DFT results

Formula, Symmetry, Case, Functional, Result, experiment
Ca5YGe3, Cccm, -, r²SCAN, magnetic moment 0.0 μB per atom, -
LaCoAl(0 0 1) slab, P4/nmm, -, r²SCAN, surface energy 0.4 J/m², -
magnesia, P63/mmc, -, r²SCAN, density 3.59 g/cm³; energy above competing phases 41 meV/atom; cohesive energy 5.21 eV/atom, "MgO (Fm-3m): cohesive energy = 1000 kJ/mol, or 5.182 eV per atom (enthalpy of atomization); MgO (periclase, Fm-3m): density = 3.6 g/cm³ (specific gravity)"
hafnium tritelluride, P21/m, "scheme: MBD-FI, parts: layers", HSE06+TS (on r2SCAN+D4's structures), exfoliation energy in HSE06+TS 28.7 meV/Å², -
Ra2CeOsO6, Fm-3m, -, r²SCAN, magnetic moment 0.0 μB per atom, -
ThV2O7, P21/m, -, r2SCAN+U, density 4.32 g/cm³, "ThV2O7 (β, Pnnm): density = 5.15 g/cm³"
RuSi2, Cmce, -, r²SCAN, volume 14 Å³ per atom, -
B2 HfCo(2 1 1) slab, -, -, r²SCAN, work function 3.8 eV, -